Computed values

Formula  Symmetry  Method  Result
orthorhombic LaPd5As2  Immm  r²SCAN  electrons per atom (filled shells, As 4s) 1.5; band centre from the Fermi level (filled shells, As 4s) -12.08 eV; electrons per atom (filled shells, As 4p) 3.5; band centre from the Fermi level (filled shells, As 4p) -4.41 eV
monoclinic PtAuGa2  C2/m  r²SCAN  electrons per atom (filled shells, Pt 5d) 9.0; band centre from the Fermi level (filled shells, Pt 5d) -3.99 eV; electrons per atom (filled shells, Au 5d) 9.5; band centre from the Fermi level (filled shells, Au 5d) -5.36 eV; electrons per atom (filled shells, Ga 4s) 1.3; band centre from the Fermi level (filled shells, Ga 4s) -6.54 eV
monoclinic Tl2Cu3RuF12  C2/m  r2SCAN+U  electrons per atom (filled shells, Ru 4d) 5.6; band centre from the valence band top (filled shells, Ru 4d) -4.03 eV; electrons per atom (filled shells, F 2p) 5.6; band centre from the valence band top (filled shells, F 2p) -4.81 eV
monoclinic CaIn3Bi2  C2/c  r2SCAN+rVV10  electrons per atom (filled shells, In 5s) 1.4; band centre from the Fermi level (filled shells, In 5s) -4.89 eV; electrons per atom (filled shells, In 5p) 1.8; electrons per atom (filled shells, Bi 6s) 1.7; band centre from the Fermi level (filled shells, Bi 6s) -10.84 eV; electrons per atom (filled shells, Bi 6p) 3.4
monoclinic Y6P3SeS2  C2/m  r²SCAN  electrons per atom (filled shells, Y 4d) 2.0; electrons per atom (filled shells, P 3p) 4.0; band centre from the Fermi level (filled shells, P 3p) -3.40 eV; electrons per atom (filled shells, Se 4p) 4.7; band centre from the Fermi level (filled shells, Se 4p) -4.85 eV; electrons per atom (filled shells, S 3p) 4.7
orthorhombic Sc2ZnN  Cmcm  r²SCAN  electrons per atom (filled shells, Sc 3d) 1.8; band centre from the Fermi level (filled shells, Sc 3d) -2.37 eV; electrons per atom (filled shells, Zn 3d) 9.9; band centre from the Fermi level (filled shells, Zn 3d) -7.19 eV; electrons per atom (filled shells, N 2p) 4.2; band centre from the Fermi level (filled shells, N 2p) -4.15 eV
tetragonal Cu5Au2Si  I4/mmm  r²SCAN  electrons per atom (filled shells, Cu 3d) 9.8; band centre from the Fermi level (filled shells, Cu 3d) -3.25 eV; electrons per atom (filled shells, Au 5d) 9.7; band centre from the Fermi level (filled shells, Au 5d) -4.79 eV; electrons per atom (filled shells, Si 3p) 3.5; band centre from the Fermi level (filled shells, Si 3p) -4.48 eV
HfZr2Ru3  P4/mmm  r²SCAN  electrons per atom (filled shells, Hf 5d) 2.8; band centre from the Fermi level (filled shells, Hf 5d) -3.07 eV; electrons per atom (filled shells, Zr 4d) 2.9; band centre from the Fermi level (filled shells, Zr 4d) -2.99 eV; electrons per atom (filled shells, Ru 4d) 7.4; band centre from the Fermi level (filled shells, Ru 4d) -2.85 eV
tetragonal ScCrRu2C  P4/mmm  r²SCAN  electrons per atom (filled shells, Sc 3d) 1.7; band centre from the Fermi level (filled shells, Sc 3d) -2.10 eV; electrons per atom (filled shells, Cr 3d) 4.9; band centre from the Fermi level (filled shells, Cr 3d) -2.22 eV; electrons per atom (filled shells, Ru 4d) 7.2; band centre from the Fermi level (filled shells, Ru 4d) -2.45 eV
monoclinic Sr3CuAu  C2/m  r²SCAN  electrons per atom (filled shells, Cu 3d) 9.9; band centre from the Fermi level (filled shells, Cu 3d) -2.99 eV; electrons per atom (filled shells, Au 5d) 9.9; band centre from the Fermi level (filled shells, Au 5d) -4.57 eV
tetragonal FeAu8  I4/mmm  r²SCAN  electrons per atom (filled shells, Fe 3d) 6.5; band centre from the Fermi level (filled shells, Fe 3d) -3.08 eV; electrons per atom (filled shells, Au 5d) 9.8; band centre from the Fermi level (filled shells, Au 5d) -4.42 eV
RbY(SO4)2  P-3  r²SCAN  electrons per atom (filled shells, Rb 4p) 6.0; band centre from the valence band top (filled shells, Rb 4p) -7.88 eV; electrons per atom (filled shells, Y 4d) 1.1; band centre from the valence band top (filled shells, Y 4d) -4.03 eV; electrons per atom (filled shells, S 3p) 1.2; band centre from the valence band top (filled shells, S 3p) -5.87 eV
orthorhombic copper germanium sulphide  Fdd2  r²SCAN  electrons per atom (filled shells, Cu 3d) 9.7; band centre from the valence band top (filled shells, Cu 3d) -2.29 eV; electrons per atom (filled shells, Ge 4s) 1.3; band centre from the valence band top (filled shells, Ge 4s) -10.95 eV; electrons per atom (filled shells, Ge 4p) 2.2; electrons per atom (filled shells, S 3p) 4.7
Li9Mg3(PO4)4F3  P63  r²SCAN  electrons per atom (filled shells, P 3p) 1.1; band centre from the valence band top (filled shells, P 3p) -4.79 eV; electrons per atom (filled shells, O 2p) 5.2; band centre from the valence band top (filled shells, O 2p) -2.46 eV; electrons per atom (filled shells, F 2p) 5.8; band centre from the valence band top (filled shells, F 2p) -3.10 eV
monoclinic C8H14N2O5  Cc  r2SCAN+rVV10  electrons per atom (filled shells, C 2p) 2.5; band centre from the valence band top (filled shells, C 2p) -5.29 eV; electrons per atom (filled shells, H 1s) 0.6; band centre from the valence band top (filled shells, H 1s) -5.78 eV; electrons per atom (filled shells, O 2p) 4.7; band centre from the valence band top (filled shells, O 2p) -4.09 eV
rhombohedral SnTcF6  R-3  r²SCAN  electrons per atom (filled shells, F 2p) 5.6; band centre from the valence band top (filled shells, F 2p) -4.47 eV
monoclinic KMoO(P2O7)  P2_1/c  r2SCAN+U  electrons per atom (filled shells, K 3p) 6.0; band centre from the valence band top (filled shells, K 3p) -11.61 eV; electrons per atom (filled shells, Mo 4d) 3.5; band centre from the valence band top (filled shells, Mo 4d) -4.47 eV; electrons per atom (filled shells, P 3p) 1.1; band centre from the valence band top (filled shells, P 3p) -6.08 eV
orthorhombic Ta2NbC3  Immm  r²SCAN  electrons per atom (filled shells, Ta 5d) 3.7; electrons per atom (filled shells, Nb 4d) 3.9; electrons per atom (filled shells, C 2p) 3.4; band centre from the Fermi level (filled shells, C 2p) -4.85 eV
monoclinic C14H10F6N6  C2/c  r2SCAN+rVV10  electrons per atom (filled shells, F 2p) 5.2; band centre from the valence band top (filled shells, F 2p) -5.76 eV
CsK3Au2H6  P-3m1  r²SCAN  electrons per atom (filled shells, H 1s) 1.4; band centre from the valence band top (filled shells, H 1s) -2.71 eV
Ba3SrAg  Cm  r²SCAN  electrons per atom (filled shells, Ba 5p) 6.0; band centre from the Fermi level (filled shells, Ba 5p) -14.60 eV; electrons per atom (filled shells, Ag 4d) 9.9; band centre from the Fermi level (filled shells, Ag 4d) -4.84 eV
tetragonal NiPd2Zn3  P4/mmm  r²SCAN  electrons per atom (filled shells, Ni 3d) 9.1; band centre from the Fermi level (filled shells, Ni 3d) -1.84 eV; electrons per atom (filled shells, Pd 4d) 9.6; band centre from the Fermi level (filled shells, Pd 4d) -3.35 eV; electrons per atom (filled shells, Zn 3d) 10; band centre from the Fermi level (filled shells, Zn 3d) -7.49 eV
trigonal ordered CoSe0.5S1.5  P-3m1  r2SCAN+rVV10  electrons per atom (filled shells, Co 3d) 7.7; band centre from the Fermi level (filled shells, Co 3d) -1.85 eV; electrons per atom (filled shells, Se 4p) 4.2; band centre from the Fermi level (filled shells, Se 4p) -3.50 eV; electrons per atom (filled shells, S 3p) 4.4; band centre from the Fermi level (filled shells, S 3p) -3.65 eV
tetragonal Ta3Mo  P4/nmm  r²SCAN  electrons per atom (filled shells, Ta 5d) 4.0; band centre from the Fermi level (filled shells, Ta 5d) -1.83 eV; electrons per atom (filled shells, Mo 4d) 5.4; band centre from the Fermi level (filled shells, Mo 4d) -1.93 eV